First-principles data

| Formula | Symmetry | Theory | Density of states within about 0.4 eV of the Fermi energy [states/eV per atom] | G_H [GPa] | Modulus of elasticity (Hill average) [GPa] | Energy of mixing ΔE_mix (reference states: NbPtPd4 and NbPtAg4, both in space group Cmmm) [meV atom⁻¹] | ν (Hill average) | Longitudinal wave velocity of the polycrystalline aggregate [km/s] |
|---|---|---|---|---|---|---|---|---|
| monoclinic Pd5Ag3Pt2Nb2 | Cm, No. 8 | DFT-r2SCAN | 0.456 | 70.32 | 186.6 | -44.61 | 0.327 | 4.669 |